Computed values

[r2SCAN+SOC] Ca3Au2AgIn3 (space group P-62m), (10-10) surface, 20.5 Å film (remark: doubtful): density of states within about 0.2 eV of the Fermi level = 0.424 states/eV per atom
[HSE12] Hf2NiZnN (100) surface (space group P4/nmm), film 8.5 angstroms in thickness: density of states within about 0.2 eV of the Fermi level = 0.238 states/eV per atom
[r2SCAN+rVV10] TiMn2Pt (space group P4/mmm), point defect Zr_Ti, 1-in-8 replacement: substitution energy = 0.19 eV
[r2SCAN+SOC] TaNbN2 (space group P321), point defect As_N (next to 2 Nb and 3 Ta), 1-in-18 replacement: density of states within about 0.4 eV of the Fermi level = 0.145 states/eV per atom
[LDA] In2Bi3Sb (space group P-6m2): density of states within about 0.4 eV of the Fermi level = 0.549 states/eV per atom
[r²SCAN] Pb2SnSe2Te (space group P3m1), point defect Bi_Sn, 1-in-4 replacement: theoretical widest gap near the Fermi level = 0.257 eV, theoretical gap between filled and empty levels = 0.000 eV
[r²SCAN] YPt3Ga4 (space group P4/mmm), point defect Y_Ga^{0}, 32-atom cell, chemical potentials of the pure elements: formation energy = -0.37 eV
[GGA-PBEsol] Ga5P2Sb3 (space group R3m): elastic constant C44 = 32.09 GPa, Poisson's ratio (Hill average) = 0.249, Vickers hardness (empirical estimate) = 5.505 GPa, longitudinal speed of sound in a polycrystal = 4.609 km/s, transverse speed of sound in a polycrystal = 2.663 km/s, elastic Debye temperature = 300.8 K
[rev-vdW-DF2] Sn2GeSi2 (space group C2/m), point defect Sb_Ge, 1-in-6 replacement (remark: doubtful): density of states within about 0.4 eV of the Fermi level = 0.300 states/eV per atom
[EAM (force field)] Fe2Ni3Pt4 (space group Fmm2): volume = 12.4 Å³/atom
[HSE06] Ba2YS3 (space group C2/m): density of states within about 0.4 eV of the Fermi level = 0.283 states/eV per atom
[PBEsol+U] KLiCrO4 (100) surface (space group I-4), film 13.8 angstroms in thickness: electron affinity = 3.24 eV